Computed values

amorphous 1:4:1 indium-gallium-zinc oxide, O atom (neighbours Ga at 1.83 Å (which has 4 O), Ga at 1.90 Å (4 O), Zn at 2.00 Å (4 O); 2.4 Å from the defect) at an O vacancy (charge +2; the missing O was bonded to 2 Ga and 1 Zn; nearest metals Ga at 2.3 Å, Zn at 2.4 Å, Ga at 2.6 Å, Ga at 3.5 Å and Ga at 3.6 Å), 1 eV broadening applied, energy calibrant: measured ZnO peak by r2SCAN with half a core hole (remark: such values missed their lab check; a learned potential made the glass) -> photon energy at which the O K-edge absorption cross section first reaches 0.25 Mb 532.45 eV, O K-edge XAS intensity-weighted average energy (IWAE, 528–548 eV) 539.10 eV, O K-edge XAS peak position (1st of 4 peaks) 534.8 eV, E_peak (O K-edge XAS, 2nd of 4 peaks) 538.6 eV, O K-edge XAS peak energy E_peak (3rd of 4) 541.8 eV, photon energy of the 4th of 4 absorption maxima at the oxygen K edge 546.2 eV
the gas-phase dissociation Cu(nacnac)(N2) → Cu(N2) + nacnac, nacnac: N,N'-dimethyl-2,4-pentanediiminato by PBE0-D3(BJ)//ωB97X-D3(BJ) (remark: not checked against measurements; a ligand is only loosely held, with no true bond) -> bond cleavage energy at 0 K 4.01 eV